Computed values

Q: What does HSE06 hybrid DFT give for Sr₂NaO₂I in R3̄m?
A: The calculated Eg (direct) is 2.381 eV.

As measured, unstrained Mo5Ge3 (I4/mcm) has a band gap of 0 eV (metallic, no gap).
Task: estimate the MS-B86bl result for Mo₅Ge₃ in I4/mcm (uniaxial [001] strain of +1.5%).
Answer: calculated energy gap 0.00 eV

Q: What does r2SCAN meta-GGA give for Ti₂AgAl₃ in P6₃/mmc?
A: The average DOS within approximately ±0.4 eV of the Fermi level is 0.539 states/eV per atom, the spin polarization P close to the Fermi level is -32.48 % and the maximum local spin moment is 0.681 μB.

Q: What does MACE-MPA-0 (machine-learned potential) give for Ag₈Bi₂Sb in C2/m?
A: The formation energy from the elements is 0.12 eV/atom.